When PuRuB4 (space group Cmmm) (+3% uniaxial strain along [010]) is calculated with PBEsol+SOC (remark: not the ground state), the magnetization M is 0.65 μB per atom.
We ran r2SCAN on SrAu$_{4}$Bi$_{4}$ (space group I4/m, #87) and found that its V/N is 27.6 Å^3/atom.
We ran HSE06 on Li10Zn4O9 (space group P42/nmc) (+1.5% biaxial strain in the (001) plane, other dimensions held) and found that its electron band mass is 0.51 mₑ.
We ran PBEsol on YMn2B6 (space group Immm) and found that its formation energy is -0.63 eV per atom.
When BaSrZrS$_{4}$ (space group P2$_{1}$/m, #11) is calculated with HSE06, the computed minimum direct band gap is 3.326 eV.
When Ga$_{6}$O (space group R$\bar{3}$m, #166) is calculated with r2SCAN, the unit-cell edge length a is 7.334 Å, the length of lattice vector c is 18.40 Å, the density is 5.050 g/cm³ and the average distance from each atom to its closest neighbor is 2.100 Å.
When NbV$_{4}$Rh (space group F$\bar{4}$3m, #216) (+3% [001] uniaxial strain, lateral dimensions fixed) is calculated with PBEsol, the N(E) within ~0.2 eV of E$_{F}$ is 1.302 states/eV per atom, the strain energy E$_{s}$ is 10.71 meV/atom and the uniaxial stress (tension positive) is 8.156 GPa.
We ran PBEsol on Ir$_{5}$CoAl$_{4}$ (space group P4/mmm, #123) and found that its formation energy is -0.70 eV per atom.
When C18H12N2O2 (space group C2) is calculated with HSE06+D3(BJ) (remark: doubtful), the hole conductivity effective mass (directional harmonic mean) is 4.436 mₑ.
When Ti$_{7}$C$_{2}$N$_{5}$ (space group C2/m, #12) (at 12 gigapascals) is calculated with MACE-MPA-0 (machine-learned potential), the V/N is 9.3 Å^3/atom.
When SrAgZn (space group P$\bar{6}$2m, #189) is calculated with PBEsol, the computed band gap E$_{g}$ is 0.00 eV.
We ran rVV10 on C6H10Cl4N4Ni (space group P-1) and found that its computed minimum direct band gap is 0.847 eV.